First-principles data

The reaction Ru(dmbd)(CO)3 → Ru(dmbd)(CO)2* + CO* (Ru(dmbd)(CO)3 = tricarbonyl(2,3-dimethylbutadiene)ruthenium) at a full inhibitor layer of trimethoxy(propyl)silane (bound by Si(nPr)(OMe)3 → SiC6H15O3* + ½ H2; 1.9 per nm²) on clean (0001) surface of ruthenium (1.57 nm² cell, gas at 10 Pa) was studied in transition-state theory on optB88-vdW//r2SCAN+rVV10 (remark: not checked against measurements; from a constrained structure, not a true saddle; the inhibitors move aside, over an unknown barrier; the top may be a constrained point on the way into the layer; with estimated vibrations), where its log10 of the first-order rate constant for reaction of the adsorbed species, in s⁻¹, at 250 °C equals -18.5.
Within ωB97M-V//ωB97X-D3(BJ), the breakup of free AlCl2(NH2)⁺ into the NH2⁺ fragment ion and its neutral partner AlCl2 (remark: not checked against measurements) is found to have a D(0 K) of 5.83 eV.
Within r2SCAN+rVV10, the reaction SiH4(g) + Cl* → SiH3* + HCl(g) (exchange with a surface group; the two bonds swap partners) at a surface Ge atom next to Ge on Cl-covered Si(001)-2×1 (2.36 nm² cell) (remark: not checked against measurements; includes a rearrangement after desorption; other bonds change too) is found to have an energetic span δE, max(Ej − Ei) with state j after state i, desorption included of 1.59 eV.
Within r2SCAN+rVV10, Lu-doped layered hexagonal AlN (16.7% of cation sites, layers held flat) (clamped to the wurtzite phase's (0001) plane at 0% biaxial strain, one quasi-random Al40Lu8N48 cell) is found to have an average Bader charge per Al atom of 2.52 e, an average Bader charge per Lu atom of 1.90 e and an average Bader charge per N atom of -2.41 e.
The reaction [C6H6N]* + MoCl5 → Cl* + [C6H6N]MoCl4 at a full inhibitor layer of aniline (bound by aniline + OH* → C6H6N* + H2O; 4.2 per nm²), less one molecule per cell, on amorphous HfO2 surface with an OH density of 6.7 nm⁻² (1.19 nm² cell) was studied in rev-vdW-DF2//r2SCAN+rVV10 (remark: not checked against measurements; in the adsorbed product the ligand only bridges to the surface; one patch of a glass that a learned potential made), where its energy of the adsorbed products relative to the separated reactants equals -0.88 eV.
Within scalar-relativistic LDA, an isolated neutral B–In atom pair (lowest electronic state found, relative to the separate atoms) (remark: not checked against measurements) is found to have an interaction potential at an internuclear distance of 0.9 Å of 67.01 eV, an interaction potential at an internuclear distance of 1 Å of 42.77 eV, an interaction potential at an internuclear distance of 1.1 Å of 27.65 eV, an interaction potential at an internuclear distance of 1.2 Å of 17.76 eV, an interaction potential at an internuclear distance of 1.3 Å of 11.05 eV and an interaction potential at an internuclear distance of 1.4 Å of 6.420 eV.
Within r2SCAN-D4//ωB97X-D3(BJ), the gas-phase dissociative electron attachment e⁻ + dmap → (CH3)2NCH2C(O)CH3 + H⁻ (parent molecule: 1-dimethylamino-2-propoxyl radical) (remark: not checked against measurements) is found to have a 0 K thermochemical limit for the reaction of 0.25 eV.
Within r2SCAN+rVV10, vacancy-compensated Sc-doped Pca2₁ Hf0.5Zr0.5O2, Sc on 12.5% of cation sites and vacancies on 3.12% of O sites ((001) film at -2% biaxial strain, one quasi-random Hf14Zr14Sc4O62 cell) (remark: the polar phase is strongly distorted) is found to have an average Bader charge per Sc atom of 2.12 e, an average Bader charge per Hf atom of 2.72 e, an average Bader charge per Zr atom of 2.68 e and an average Bader charge per O atom of -1.36 e.
the reaction SiFBrI⁺(g) → SiFBr⁺(g) + I(g) was studied in ωB97M-V//ωB97X-D3(BJ) (remark: not checked against measurements), where its D(0 K) equals 3.32 eV.
Within r2SCAN+rVV10, SiH4 adsorbed on methylated amorphous SiO2 (a model of SiOCH), with 2.8 Si-CH3 and 1.4 OH per nm² (1.45 nm² cell) (remark: not checked against measurements; one patch of a glass that a learned potential made; the slab may have a lower form) is found to have a molecular E_ads, negative for exothermic adsorption of -0.28 eV.
Within RPBE//rev-vdW-DF2, the reaction AlH(N(CH3)2)* → Al(N(CH3)2)* + H* on Al-terminated RuAl(100) (remark: this method puts whole depositions too far uphill) is found to have a surface reaction energy ΔE, each adsorbate in its own cell of 0.53 eV.
the aqueous half-reaction [Cu(OH)3(H2O)]⁻ + H⁺ + e⁻ ⇌ [Cu(OH)2]⁻ + 2 H2O was studied in r2SCAN-D4/SMD//B3LYP-D4 with no outer waters (remark: the same calculation in ωB97M-V/SMD missed its lab check; the method's mean absolute error on like measurements is 0.26 V), where its standard half-cell reduction potential versus SHE equals 0.77 V.
Within scalar-relativistic r2SCAN, an isolated pair of neutral B and Rh atoms (lowest electronic state found, relative to the separate atoms) (remark: not checked against measurements) is found to have an interaction potential at an internuclear distance of 0.4 Å of 884.7 eV, an interaction potential at an internuclear distance of 0.45 Å of 638.0 eV, an interaction potential at an internuclear distance of 0.5 Å of 472.0 eV, an interaction potential at an internuclear distance of 0.6 Å of 270.8 eV, an interaction potential at an internuclear distance of 0.7 Å of 158.0 eV and an interaction potential at an internuclear distance of 0.8 Å of 89.88 eV.
the gas-phase dissociative ionization e⁻ + SiHMe3 → SiHMe2 + CH3⁺ + 2 e⁻ was studied in ωB97M-V//ωB97X-D3(BJ) (remark: not checked against measurements), where its 0 K thermochemical limit for the reaction equals 13.69 eV.
Within harmonic transition-state theory on optB88-vdW//rev-vdW-DF2, (CH3)3CNH2* dissociation to CH3C(CH2)(CH3)NH2* + H* at the (111) surface of rhodium (remark: the same calculation in rev-vdW-DF2 missed its lab check on barriers) is found to have a decadic logarithm of the forward rate coefficient in s⁻¹ at 200 °C of 5.7, a decadic logarithm of the forward rate coefficient in s⁻¹ at 300 °C of 6.9, a decadic logarithm of the forward rate coefficient in s⁻¹ at 400 °C of 7.7, a log10 kb (s⁻¹ per site, unit coverages) at 300 °C of 7.2 and a log10 of the reactive uptake coefficient per gas-surface collision at T = 300 °C of 0.0.
A substitutional Co impurity at the Si site in 4H-carborundum (4H polytype, hexagonal (h) Si site, charge -2, 3 unpaired electrons, no free-carrier scattering, 1e20 defects/cm³, 300 K, relaxation-time approximation) was studied in PBEsol (partly with r2SCAN force constants) + T-matrix and Boltzmann transport (remark: the same calculation in r2SCAN missed its lab check on dopants that give free carriers; the defect's scattering is probably a little low; leaves out scattering by the defect's spin or reorientation; from a small supercell, whose images affect the defect strongly), where its phonon frequency f_50 at 50% of the accumulated κph equals 2.6 THz and its phonon MFP Λ at κ_cum/κL = 50% equals 1300 nm.
a single N2 molecule in an interstitial position in low-density (5.53 g/cm³) amorphous InGaZnO4 (charge 0, as an N2 molecule, with N bonded to no metal, and N bonded to no metal) was studied in r2SCAN (remark: a learned potential made the glass), where its N–N bond length equals 1.093 Å, its ω_max of the defect (harmonic, host fixed) equals 2410 cm^-1 and its average Bader effective charge of the N in question equals -0.02 e.
Within r2SCAN+rVV10, the reaction Hf-O + NH3 → Hf-NH2 + H-O of one molecule with one Hf-O bond in amorphous phase of HfSiO4 (at one 1.93 Å bond picked for a low transition state, with the attacked Hf bonded to 6 O, and the leaving O to 2 Hf at an angle of 144° to the bond) (remark: not checked against measurements; a learned potential made the glass; other bonds change too; the search is unsure in glasses with a metal) is found to have an insertion energy of the intact molecule from the gas phase to a site beside the bond in the empty glass of -0.72 eV.
the abstraction reaction TaI5 + H → TaI4 + HI in the gas phase was studied in ωB97X-D3(BJ), where its internuclear separation of the reacting Ta–I bond in the first reactant equals 2.61 Å, its first-reactant Mayer bond order for the Ta–I bond that undergoes reaction equals 1.26 and its Ta partial charge in the first reactant (Hirshfeld scheme) equals 0.34 e.
Within r2SCAN, an O atom (bonded to 2 In and 1 Ga; 3.72 Å from the defect) at interstitial H (charge +1; as a hydroxyl; nearest metals Zn at 2.3 Å, In at 2.4 Å, Ga at 2.5 Å, Zn at 2.7 Å and In at 3.0 Å) in amorphous indium gallium zinc oxide with an atomic ratio of In:Ga:Zn = 4:2:3 (remark: such values missed their lab check; a learned potential made the glass; includes a lasting rearrangement of the glass) is found to have a ¹⁷O quadrupole coupling C_Q (eQV_zz/h) of 4.06 MHz and an electric field gradient asymmetry parameter of 0.61.
Within PBE0-D3(BJ) on r2SCAN+rVV10 geometries, the reaction Si-C + H2O → Si-OH + H-C of one molecule with one Si-C bond in amorphous SiBCN with 8 at.% H (Si28B24N54C8H10 model) (at one 1.81 Å bond picked as typical, with the attacked Si bonded to 2 N and 2 C, and the leaving C to 2 B and 2 Si at angles of 81°, 104° and 132° to the bond) (remark: the glass is a bond-switching model; this glass's gap and easiest reactions may be those of defects) is found to have a calculated zone-centre energy gap of the cell prior to the molecule's arrival of 4.30 eV and a calculated Γ-point electronic gap of the cell in the initial state (molecule in place, not yet reacted) of 4.28 eV.
Within HSE06 on r2SCAN geometries, Te-doped Si3Ge (P-4m2, 1.5×10²¹ cm⁻³, 4.17% of Si sites substituted) (ordered alloy, periodic array of neutral dopants, site beside 2 Si and 2 Ge, at the undoped r2SCAN lattice, site symmetry mm2, no spin-orbit coupling) (remark: not checked against measurements; another form is close in energy, and other methods may prefer it) is found to have an energy of the conduction valley at 0.33 of the way from Γ to Z relative to the band edge (undoped host) of 0.180 eV and a change on doping in the energy of the conduction valley at 0.33 of the way from Γ to Z relative to the band edge of -0.194 eV.
gaseous Ru(acac)2(CO)2 (acac: acetylacetonate) was studied in ωB97M-V//PBE0-D3(BJ), where its ground-state spin multiplicity equals 1.
Within r2SCAN, an O atom (bonded to 2 Ga and 1 Zn; 3.09 Å from the defect) at an O vacancy holding one H (charge +1; as H on metal; the missing O was bonded to 3 Ga; nearest metals Ga at 1.8 Å, Ga at 2.0 Å, Ga at 2.0 Å, Zn at 3.2 Å and Ga at 3.4 Å) in amorphous Ga-Zn oxide (Ga:Zn = 5:1) (remark: such values missed their lab check; a learned potential made the glass; includes a lasting rearrangement of the glass) is found to have a ¹⁷O quadrupole coupling C_Q (eQV_zz/h) of 5.12 MHz and an electric field gradient asymmetry parameter of 0.28.